Calculations on Zr₃C (P6₃22) (in the Zr₃O lattice) with PBE yield a mean distance to the closest neighbouring atom of 2.269 Å and an average distance from the C site to its 6 nearest neighbors of 2.269 Å.

Calculations on Y₂AlCoO₆ (P6̄m2) (in the Y₂MnCoO₆ lattice) with PBEsol yield a mean distance to the closest neighbouring atom of 1.947 Å and an average distance from the Al site to its 5 nearest neighbors of 1.936 Å.